When a neutral palladium-on-rhodium antisite defect (next to 2 Pd and 10 Rh) in Rh-Pd compound Rh$_8$Pd in I4/mmm (27-atom cell) is calculated with DFT-r2SCAN, the mean outward shift of the defect site's first shell of neighbours is 0.019 Å and the largest shift of a host atom is 0.028 Å. We ran DFT-r2SCAN on a neutral W vacancy (site 1 of 4) in Ta2W4CN5 in P3m1 (48-atom cell) and found that its mean outward shift of the defect site's first shell of neighbours is 0.050 Å and its largest shift of a host atom is 0.145 Å. We ran DFT-r2SCAN on a neutral indium-on-scandium antisite defect in Sc-Pd-In compound Sc$_3$Pd$_2$In$_3$ in P$\bar{6}$2m (24-atom cell) and found that its mean outward shift of the defect site's first shell of neighbours is 0.011 Å and its largest shift of a host atom is 0.108 Å. When a neutral vacant magnesium site (15-fold site) in Ca-Mg-Cu compound CaMg$_6$Cu$_6$ in P6/mmm (39-atom cell) is calculated with DFT-r2SCAN, the mean outward shift of the defect site's first shell of neighbours is -0.010 Å and the largest shift of a host atom is 0.185 Å. We ran DFT-r2SCAN on a neutral vacant molybdenum site (site 1 of 2) in tungsten molybdenum nitride WMo$_4$N$_5$ in P$\bar{6}$m2 (40-atom cell) and found that its mean outward shift of the defect site's first shell of neighbours is 0.033 Å and its largest shift of a host atom is 0.168 Å. We ran DFT-r2SCAN on a neutral zinc-on-gallium antisite defect in Ir-Zn-Ga compound Ir$_2$ZnGa in P4/mmm (32-atom cell) and found that its mean outward shift of the defect site's first shell of neighbours is 0.020 Å and its largest shift of a host atom is 0.026 Å. When a neutral vacant gold site in Ti-Mo-Au compound Ti$_2$MoAu in P4/mmm (32-atom cell) is calculated with DFT-r2SCAN, the mean outward shift of the defect site's first shell of neighbours is -0.031 Å and the largest shift of a host atom is 0.055 Å. We ran DFT-r2SCAN on a neutral vacant zinc site (site 1 of 2) in cadmium zinc oxide CdZn$_3$O$_4$ in R$\bar{3}$m (32-atom cell) and found that its mean outward shift of the defect site's first shell of neighbours is 0.136 Å and its largest shift of a host atom is 0.136 Å. We ran DFT-r2SCAN on a neutral nickel-on-cobalt antisite defect (next to 11 Co and 1 Ni) in Co-Ni compound Co$_8$Ni in I4/mmm (27-atom cell) and found that its mean outward shift of the defect site's first shell of neighbours is 0.000 Å and its largest shift of a host atom is 0.005 Å. When a neutral zirconium-on-hafnium antisite defect in Hf-Zr-Zn compound HfZr$_2$Zn$_3$ in P4/mmm (24-atom cell) is calculated with DFT-r2SCAN, the mean outward shift of the defect site's first shell of neighbours is 0.026 Å and the largest shift of a host atom is 0.026 Å. When a neutral Ru vacancy in RuRhPt6 in P4/mmm (32-atom cell) is calculated with DFT-r2SCAN, the mean outward shift of the defect site's first shell of neighbours is -0.029 Å and the largest shift of a host atom is 0.047 Å. We ran DFT-r2SCAN on a neutral vacant calcium site (8-fold site) in Ca-Ir-Sn compound Ca$_3$IrSn$_3$ in P$\bar{1}$ (28-atom cell) and found that its mean outward shift of the defect site's first shell of neighbours is -0.019 Å and its largest shift of a host atom is 0.299 Å. We ran DFT-r2SCAN on a neutral vacant vanadium site (site 1 of 4) in vanadium gallium carbide V$_8$GaC$_4$ in P$\bar{1}$ (26-atom cell) and found that its mean outward shift of the defect site's first shell of neighbours is -0.034 Å and its largest shift of a host atom is 0.102 Å. We ran DFT-r2SCAN on a neutral vacant arsenic site (site 3 of 8) in indium aluminum arsenide In$_5$Al$_3$As$_8$ in Cm (32-atom cell) and found that its mean outward shift of the defect site's first shell of neighbours is -0.268 Å and its largest shift of a host atom is 0.542 Å. When a neutral gallium-on-carbon antisite defect in hafnium gallium carbide Hf$_2$GaC in R3m (28-atom cell) is calculated with DFT-r2SCAN, the mean outward shift of the defect site's first shell of neighbours is 0.235 Å and the largest shift of a host atom is 0.360 Å. We ran DFT-r2SCAN on a neutral vacant iron site in Ta-V-Fe compound Ta$_2$VFe$_3$ in P6$_3$/mmc (36-atom cell) (remark: doubtful) and found that its mean outward shift of the defect site's first shell of neighbours is -0.019 Å and its largest shift of a host atom is 0.184 Å. We ran DFT-r2SCAN on a neutral vacant silver site in BaAg$_2$BSe$_4$ in I$\bar{4}$2m (32-atom cell) and found that its mean outward shift of the defect site's first shell of neighbours is -0.015 Å and its largest shift of a host atom is 0.372 Å. When a neutral Ti-on-Ge antisite in Ti6PtGe2 in P-62m (27-atom cell) is calculated with DFT-r2SCAN, the mean outward shift of the defect site's first shell of neighbours is 0.065 Å and the largest shift of a host atom is 0.157 Å. When a neutral Sn-on-Sb antisite in La3SnSb2 in Immm (30-atom cell) is calculated with DFT-r2SCAN, the mean outward shift of the defect site's first shell of neighbours is 0.033 Å and the largest shift of a host atom is 0.041 Å. When a neutral vacant nitrogen site (next to 1 Mo and 3 Nb) in niobium molybdenum aluminum nitride Nb$_2$MoAl$_3$N$_6$ in P3m1 (48-atom cell) is calculated with DFT-r2SCAN, the mean outward shift of the defect site's first shell of neighbours is -0.187 Å. We ran DFT-PBEsol on a neutral Au-on-Pd antisite (site 3 of 3) in Fe2Pd5Au in Pbam (32-atom cell) and found that its mean outward shift of the defect site's first shell of neighbours is 0.024 Å and its largest shift of a host atom is 0.046 Å. When a neutral vacant indium site (site 1 of 4) in In$_4$Al$_3$As$_6$Sb in Cm (42-atom cell) is calculated with DFT-r2SCAN, the mean outward shift of the defect site's first shell of neighbours is -0.246 Å and the largest shift of a host atom is 0.305 Å. When a neutral vacant cobalt site (next to 12 Co) in Ir-Co compound IrCo$_4$ in I4/mmm (25-atom cell) is calculated with DFT-PBEsol, the mean outward shift of the defect site's first shell of neighbours is -0.024 Å and the largest shift of a host atom is 0.064 Å. When a neutral vacant rhodium site (11-fold site) in strontium rhodium tin arsenide SrRh$_6$Sn$_3$As in P$\bar{6}$m2 (33-atom cell) is calculated with DFT-r2SCAN, the mean outward shift of the defect site's first shell of neighbours is -0.027 Å and the largest shift of a host atom is 0.068 Å.